{"compound": "AgCu3Ni", "space_group": "Cm, no. 8", "method": "optB88-vdW", "density of states within about 0.2 eV of the Fermi energy [states/eV per atom]": 0.431}
{"compound": "Fe3Mn2NiPt2", "space_group": "Pmm2, no. 25", "method": "DFT (r2SCAN)", "remark": "not the ground state", "density of states within about 0.2 eV of the Fermi energy [states/eV per atom]": 0.570, "spin polarization near the Fermi level [%]": -47.84, "largest on-site spin moment [μ_B]": 3.927}
{"compound": "AsIrLa", "space_group": "I41md, no. 109", "method": "optB88-vdW", "remark": "doubtful: the average over energy may be far from the value at the Fermi level itself, and can even change the other way", "density of states within about 0.2 eV of the Fermi energy [states/eV per atom]": 0.577}
{"compound": "MoPt5", "space_group": "P-62m, no. 189", "method": "hybrid DFT (HSE06)", "density of states within about 0.2 eV of the Fermi energy [states/eV per atom]": 0.838}
{"compound": "HfNiSi3", "space_group": "P2/m", "system": "-0.8% biaxial strain in the (100) plane", "method": "DFT (r2SCAN)", "density of states within about 0.2 eV of the Fermi energy [states/eV per atom]": 0.167, "elastic strain energy [meV atom⁻¹]": 2.168, "direction-averaged in-plane stress σ_ip (positive for tension) [GPa]": -2.909}
{"compound": "MoReS4", "space_group": "P-6m2", "method": "mBEEF", "remark": "doubtful: the average over energy may be far from the value at the Fermi level itself, and can even change the other way", "density of states within about 0.2 eV of the Fermi energy [states/eV per atom]": 0.491}
{"compound": "Be2Si", "space_group": "Fm-3m, no. 225", "method": "DFT (r2SCAN)", "density of states within about 0.2 eV of the Fermi energy [states/eV per atom]": 0.120}
{"compound": "Ta4Nb5", "space_group": "I4/mmm", "method": "SCAN", "density of states within about 0.2 eV of the Fermi energy [states/eV per atom]": 1.368}